{"compound": "KW19N30 (100)", "space_group": "Amm2", "method": "r²SCAN", "surface energy σ [J m⁻²]": 0.23}
{"compound": "Zn3SeS2 (116)", "space_group": "I-4m2", "method": "r²SCAN", "surface energy σ [J m⁻²]": 0.49}
{"compound": "Dy3RuGa3", "space_group": "C2/m", "system": "(20-1) surface", "method": "r²SCAN", "surface energy σ [J m⁻²]": 0.91}
{"compound": "LiBeSb (110)", "space_group": "F-43m", "method": "r2SCAN+rVV10", "surface energy σ [J m⁻²]": 0.92}
{"compound": "NaLi6Pb8Cl24", "space_group": "P-1", "system": "(01-1) surface", "method": "r²SCAN", "surface energy σ [J m⁻²]": 0.19}
{"compound": "Mg2Ni3Ga (02-21)", "space_group": "R-3m", "system": "no spin", "method": "r²SCAN", "surface energy σ [J m⁻²]": 1.69}
{"compound": "Ba6AgS5 (0001)", "space_group": "P-3m1", "method": "GGA-PBEsol", "surface energy σ [J m⁻²]": 0.59}
{"compound": "Mg3CrGa12As16 (100)", "space_group": "I-43m", "method": "r2SCAN+rVV10", "surface energy σ [J m⁻²]": 1.00}
{"compound": "In2(CN2)3 (11-22)", "space_group": "P321", "method": "r2SCAN+rVV10", "surface energy σ [J m⁻²]": 0.67}
{"compound": "CaLaGaHfO6 (010)", "space_group": "Pc", "method": "r²SCAN", "surface energy σ [J m⁻²]": 1.31}
{"compound": "rhodium diarsenide (100)", "space_group": "P21/c", "method": "r²SCAN", "surface energy σ [J m⁻²]": 1.06}
{"compound": "In3AsSe3", "space_group": "Cm", "system": "(001) surface", "method": "r2SCAN+rVV10", "remark": "perhaps lowered by a distortion", "surface energy σ [J m⁻²]": 0.57}
{"compound": "Mg2Ru4Al3 (001)", "space_group": "I4/mmm", "method": "r²SCAN", "surface energy σ [J m⁻²]": 0.55}
{"compound": "Zr5Ge3 (100)", "space_group": "I4/mcm", "method": "r²SCAN", "surface energy σ [J m⁻²]": 1.87}
{"compound": "Zr4As3 (211)", "space_group": "I-43d", "method": "r²SCAN", "surface energy σ [J m⁻²]": 1.50}
{"compound": "BiOsSe (10-1)", "space_group": "P21/c", "method": "r²SCAN", "surface energy σ [J m⁻²]": 1.13}